{"compound": "FePO4·H2O", "space_group": "C2/c", "method": "r²SCAN+U", "mean Fe on-site force constant [N/m]": 273, "mean H on-site force constant [N/m]": 208, "mean P on-site force constant [N/m]": 983, "mean O on-site force constant [N/m]": 379}
{"compound": "yttrium(III) fluoride (YF₃)", "space_group": "P-3c1", "method": "r2SCAN", "per-axis rms displacement of Y atoms from equilibrium at 298 K [Å]": 0.071, "per-axis rms displacement of F atoms from equilibrium at 298 K [Å]": 0.102}
{"compound": "YAs₃O₉", "space_group": "Cc", "system": "holes in the valence band", "method": "r²SCAN + spin-orbit coupling", "remark": "The holes are so heavy that they may hop rather than move in bands, which the calculation assumes", "S (600 K, doping 1e+18 cm⁻³) [uV/K]": 768, "S (600 K, doping 1e+19 cm⁻³) [uV/K]": 570, "S (600 K, doping 1e+20 cm⁻³) [uV/K]": 371, "S (600 K, doping 1e+21 cm⁻³) [uV/K]": 171}
{"compound": "Ba₄SrS₅", "space_group": "Immm", "method": "r²SCAN+rVV10", "shortest Sr–S distance [Å]": 3.07, "shortest Ba–S distance [Å]": 3.14}